DFT results

Calculations on the neutral lead vacancy in tetragonal O5 Pb1 Sr4 [I4] (40-atom host supercell) with HSE06 yield a calculated widest gap near the Fermi level of 2.138 eV and a calculated gap between filled and empty levels of 2.138 eV.
With r2SCAN, we obtain for α-Li₂O(110) (slab thickness = 4.9 Å) a calculated smallest direct gap of 3.713 eV.
Calculations on rhombohedral La2 O6 Ru1 Sr1 [R3̄] with N12-SX yield a calculated widest gap near the Fermi level of 1.975 eV, a calculated gap between filled and empty levels of 1.975 eV and a largest spin moment on one atom of 1.587 μB.
With vdW-DF3-opt2, we obtain for tetragonal Ga1 Sb1(100) [I4̄m2] (slab thickness = 8.2 Å) a work function of 4.7 eV. Measurements on Ga1 Sb1 (F-43m) find a work function of 4 eV (single crystal, (100) face, p-type).